Task: estimate the PBEsol ΔSCF on r2SCAN+rVV10 geometries result for a surface N atom (bonded to 5 Ta, and to Hf of the adsorbate; 0.5 Å below the adsorbate-free surface's top heavy atom) beside intact adsorbed HfCl4 on bare, distorted (100) surface of cubic TaN (surface coverage 0.65 nm⁻²) (remark: its lab check passed, but had no case like this; the thin slab distorts; the surface is metastable, as it has a lower form; the slab is probably too thin, so it may be 0.4 eV off).
Answer: BE(N 1s) relative to the Fermi edge with single-line experimental calibration 398.55 eV and ΔEB(N 1s) relative to the substrate line -0.09 eV

Q: What does r2SCAN+rVV10//rev-vdW-DF2 give for the reaction Sc(CH3NC(CH3)NCH2)* → Sc* + CH3NC(CH3)NCH2* on Al/Sc-terminated Al3Sc(111) precovered with 12.1 N per nm² (1.16 nm² cell) (remark: this method puts whole depositions too far uphill; the surface itself rearranges; the layer rearranges into a lower form than its reference; the layer rearranges into a higher form than its reference, and a lower one may exist; the layer has a lower arrangement that the search missed; may include a further rebuilding of the surface)?
A: The ΔrE for separately adsorbed species is -0.31 eV.

Task: estimate the r2SCAN+rVV10 result for acetylacetone (enol) adsorbed on Ge(100)-(2×1), with one OH and one H on each dimer, and every OH on the same side of the row (non-dissociative adsorption, θ = 0.78 nm⁻²) (remark: not checked against measurements).
Answer: adsorbate binding energy Eb (more negative = stronger binding) -0.70 eV

Task: estimate the ωB97X-D3(BJ) result for gaseous Hf(NEtMe)2⁺ (doublet, rearranged, cation of: bis(ethylmethylamido)hafnium).
Answer: minimum Hf-N distance 1.971 angstrom

Task: estimate the rev-vdW-DF2//r2SCAN+rVV10 result for the reaction [C6H6N]* + GaMe3 → Me* + [C6H6N]GaMe2 (GaMe3 = trimethylgallium) at a full inhibitor layer of aniline (bound by aniline + OH* → C6H6N* + H2O; 4.5 per nm²) on a-Al2O3 with a surface OH coverage of 7.2 per nm² (A = 1.11 nm² per cell) (remark: not checked against measurements; one patch of a glass that a learned potential made; the slab has a lower form).
Answer: reaction energy from the separated reactants to the separated products 2.06 eV

Q: What does HSE06 on r2SCAN+rVV10 geometries give for antipolar Pbca-Hf0.5Zr0.5O2 with 6.25% of the host cations replaced by lanthanum and 1.56% of the oxygen sites left vacant to compensate (+2% biaxial strain relative to the polar phase's (001) plane, lowest-energy orientation for this phase, one Hf15Zr15La2O63 SQS cell) (remark: not checked against measurements)?
A: The offset of the highest occupied level from that of the polar Pca2_1 film, aligned at the anions is -0.02 eV and the conduction band minimum relative to that of the polar Pca21 film (aligned at the anions) is 0.25 eV.

Q: What does HSE06 on r2SCAN geometries give for an O atom (bonded to 1 In and 2 Zn at 1.87 to 2.06 Å) in amorphous indium gallium zinc oxide with an atomic ratio of In:Ga:Zn = 1:2:1 (quenched sample no. 4, free of defects) (remark: such values missed their lab check; a learned potential made the glass)?
A: The electric quadrupole coupling constant C_Q of the O-17 nucleus is 4.40 MHz.

Q: What does CCSD(T)//ωB97X-D3(BJ) give for the gas-phase dissociative electron attachment e⁻ + AlMeBr → AlBr + CH3⁻ (remark: not checked against measurements)?
A: The Eth (thermochemical, 0 K) is 1.38 eV.

Task: estimate the r2SCAN+rVV10 result for antipolar orthorhombic Pbca ZrO2 (pinned to the (001) surface mesh of the polar phase at +2% biaxial strain, own lowest-energy film orientation) (remark: not checked against measurements).
Answer: energy above the polar Pca2_1 film -19.5 meV per formula unit

Q: What does DFT (PBEsol) give for the band of the Hf-Cl stretch of Cl bonded to Hf (mixed with the torsion of OH bonded to Si; one mode per cell) at the reacting site before the step O-H* + O-HfCl3* → (O)2HfCl2* + HCl (earlier: HfCl4 binds at O-H and loses Cl as HCl) on OH-terminated amorphous SiO2 (4.1 OH nm⁻²) (in-plane cell area of 1.5 nm²) (remark: such values missed their lab check in r2SCAN+rVV10; one small patch, and a learned potential made the glass; less sure, as it couples to atoms that were held)?
A: The band position (harmonic approximation) is 392 1/cm.

Task: estimate the r2SCAN ΔSCF on r2SCAN+rVV10 geometries result for a surface Mo atom (bonded to H and 10 Mo, and to C and In of the adsorbate; 0.3 Å above the adsorbate-free surface's top heavy atom) beside the adsorbed product of the step InMe3 → InMe2* + Me* on adsorbate-free Mo (110) facet (surface coverage 0.89 nm⁻²) (remark: its lab check passed, but had no case like this; the product may have lower forms).
Answer: BE(Mo 3d5/2) relative to the Fermi edge with single-line experimental calibration 228.02 eV, ΔEB(Mo 3d5/2) relative to the substrate line 0.12 eV, initial-state contribution to the Mo 3d5/2 core-level shift relative to the substrate peak 0.24 eV and Mo 3d5/2 core-level shift from the substrate line (final-state part only) -0.12 eV

Task: estimate the ωB97M-V/SMD//B3LYP-D4 result for cleavage of the Si–C bond of Si(OH)3–CH3, a molecular model of a low-κ organosilicate dielectric, by a pair of HF molecules in water (with 3 extra water molecules treated explicitly, 1 mol L⁻¹ preassembled etchant, via an associative pathway) (remark: this method missed its lab check).
Answer: E_elec(RC) rel. to isolated reactants -41.1 kJ mol⁻¹, ΔE_elec of TS1 (Si-F formation) vs. separated reactants -1.1 kJ mol⁻¹, ΔE_elec of the intermediate (adduct) vs. separated reactants -11.4 kJ mol⁻¹, electronic energy of TS2 (Si–C bond cleavage and 2 H transfers) relative to separated reactants 98.7 kJ mol⁻¹ and relative electronic energy of the product complex (separated reactants set to zero) -138.4 kJ mol⁻¹

Task: estimate the DFT (PBEsol) result for Y/Al co-doped CaTiO3 perovskite (1 Y replacing Ca and 1 Al replacing Ti per 8 f.u.) (one quasi-random atomic arrangement, lattice vectors frozen at their stress-free values, symmetry P1, pseudo-cubic axes a, b, c from shortest to longest, one domain at 0 K) (remark: the same calculation in r2SCAN+rVV10 missed its lab check; the cell is polar, so this may be a frozen ferroelectric's response; r2SCAN+rVV10 overestimates undoped CaTiO3's permittivity).
Answer: minimum eigenvalue of the total (electronic + ionic) dielectric tensor 103, intermediate principal value of the static permittivity tensor 126 and largest principal component of the total (electronic + ionic) static dielectric tensor 175

Task: estimate the LAK on r2SCAN geometries result for an In atom (bonded to 5 O; 3.57 Å from the defect) at an O vacancy holding one H (charge -1; as H on metal; the missing O was bonded to 1 In, 1 Ga and 1 Zn; nearest metals Zn at 1.6 Å, Ga at 2.1 Å, In at 2.7 Å, In at 3.6 Å and In at 3.7 Å) in reduced-density amorphous InGaZnO4 (ρ = 5.24 g cm⁻³) (remark: such values missed their lab check, which had only other elements; a learned potential made the glass; metals trap two of the electrons, and in HSE06 such forms are almost never as stable as charge +1; includes a lasting rearrangement of the glass; the sign means little, as η is near 1).
Answer: C_Q (e²qQ/h) of ¹¹⁵In -154 MHz

Q: What does transition-state theory on rev-vdW-DF2//r2SCAN+rVV10 (no better than guessing on published processes) give for the initial uptake of HfCl4 after the inhibitor bis(dimethylamino)dimethylsilane (100 Pa; a layer with a one-molecule gap in each cell wherever it stays) on NH2/NH-terminated a-Si3N4 (4.3 and 4.3 nm⁻², respectively) versus OH-terminated a-SiO2 (4.1 nm⁻²) (precursor supplied at 10 Pa) (remark: this method missed its lab check on sticking probabilities; first steps on ideal surfaces, not a film's selectivity; one patch of a glass that a learned potential made; the slab has a lower form; this approach missed its lab check on selectivity; uptake on Si3N4 may be too high; uptake on SiO2 may be too high)?
A: The log10 of the relative uptake rate, Si3N4 vs. SiO2, at 150 °C is 2.3 and the log10 of the relative uptake rate, Si3N4 vs. SiO2, at 250 °C is 2.8.

Q: What does r2SCAN on r2SCAN+rVV10 geometries give for the La-for-Hf substitution at a (011)-plane 90° domain wall with head-to-tail polarization in the Pca2_1 phase of HfO2 ((a,c,b) twin with b↔c, q = -1 defect at (0, 0, 0) in nonpolar parent cell coordinates, DW area 74 Å² per defect) (remark: not checked against measurements; the periodic cell distorts the wall's potential step; the wall slides freely from some places; the wall is held partway through a step, so it depends on the defects' spacing; uncorrected for its images' field, which can attract the wall)?
A: The defect–domain-wall binding energy (positive = attractive) is 0.158 eV.